a Ga dangling bond (backed by three N) near the interface of SiO2 on the polar faces of GaN (0.7 Å into the GaN from interface 1, the Ga face, (0001), of GaN against SiO2, total charge 0, reaction: Ga• + NH3 → Ga-NH2 + H) was studied in hybrid DFT (HSE06) (remark: one path at one site in one model; the dangling bond's spin starts on another atom; the released atom ends up bonded, not free; only one step of a longer route, starting from an intermediate; not checked against measurements), where its energy of the initial state relative to the neutral dangling bond alone and NH3 in the gas equals -1.19 eV, its energy of the transition state relative to the neutral dangling bond alone and NH3 in the gas equals 0.34 eV and its energy of the final state relative to the neutral dangling bond alone and NH3 in the gas equals 0.05 eV.
Within r2SCAN+rVV10, a Si dangling bond (backed by two Si and one Ge, a model of the Pb1 centre) near the interface of SiO2 on strained Si0.5Ge0.5(001), lattice-matched in-plane to Si (1.0 Å into the Si0.5Ge0.5 from interface 1, total charge 0, reaction: Si• + NH3 → Si-NH2 + H) (remark: one path at one site in one model; the bonds that change differ from those named; the released atom ends up bonded, not free; not checked against measurements) is found to have an energy of the initial state relative to the neutral dangling bond alone and NH3 in the gas of -0.25 eV and an energy of the transition state relative to the neutral dangling bond alone and NH3 in the gas of 1.43 eV.